Calculations on the point defect Sb_Ge in ordered Si0.5Ge0.125Sn0.375 (Cm, monoclinic) (1 out of 4) with rVV10 (remark: doubtful: it includes the strain energy of another functional's geometry) yield a substitution energy of 0.58 eV.
Calculations on Pb3ZrHf2O9 (Amm2, orthorhombic) with HSE06@PBE yield a computed band gap of 3.68 eV.